Simulation summary

Y₅Pt₂In₄ (space group Pbam, orthorhombic); r²SCAN; mean Bader atomic volume of yttrium: 16.8 Å^3; mean Bader atomic volume of platinum: 28.9 Å^3; mean Bader atomic volume of indium: 31.7 Å^3
Cs₃LiTh₂S₆ (space group C2/m, monoclinic); r2SCAN+rVV10; b-axis hole mass mh,b: 2.2 mₑ; mh at 5° to [100]: 2.4 mₑ; effective mass of holes at 5° to the ab-plane normal: 3.2 mₑ